| crystal | symmetry | system | functional | average transverse strain [%] |
|---|---|---|---|---|
| RuNiCuAl$_{2}$ | #107 | +2.4% uniaxial strain along [110] | DFT (r2SCAN) | -0.594 |
| MoN$_{2}$ | #194 | -2.4% uniaxial strain along [11-20] | DFT (r2SCAN) | 0.523 |
| 3R-NbSe$_{2}$ | #160 | -1% uniaxial strain along [11-20] | r2SCAN+D3(BJ) | 0.229 |
| Hg5SSeTe3 | R3m | +2% [0001] uniaxial strain | DFT (r2SCAN) | -0.604 |
| Li$_{4}$OBr$_{2}$ | #139 | +0.75% uniaxial strain along [110] | hybrid DFT (HSE06) | -0.238 |
| TiMo$_{3}$Si$_{2}$C$_{6}$ | #156 | -0.75% uniaxial strain along [0001] | DFT (r2SCAN) | 0.238 |
| In$_{3}$Al$_{2}$As$_{5}$ | #160 | +4.5% uniaxial strain along [0001] | DFT (r2SCAN) | -0.878 |
| W$_{3}$Se$_{2}$Te$_{4}$ | #187 | -2.4% uniaxial strain along [0001] | r2SCAN+rVV10 | 0.140 |
| 1T-HfS$_{2}$ | - | +2.4% uniaxial strain along [1-100] | r2SCAN+D3(BJ) | -0.425 |
| MgNaAgSnS4 | I-4 | +0.8% uniaxial strain along [001] | DFT (r2SCAN) | -0.331 |
| chalcopyrite CuGaS$_{2}$ | #122 | -2% uniaxial strain along [110] | hybrid DFT (HSE06) | 0.566 |
| Zr$_{2}$PtS$_{6}$ | #164 | +2% uniaxial strain along [1-100] | HSE06+D3 | -0.427 |
| GaAlSb$_{2}$ | #156 | +2% uniaxial strain along [0001] | hybrid DFT (HSE06) | -0.327 |
| w-BN | - | +2.4% uniaxial strain along [11-20] | DFT (r2SCAN) | -0.220 |
| W$_{8}$Hg | #139 | +3.6% uniaxial strain along [001] | DFT (r2SCAN) | -1.177 |
| CdSnZn2Te4 | I-4 | -0.75% uniaxial strain along [001] | hybrid DFT (HSE06) | 0.290 |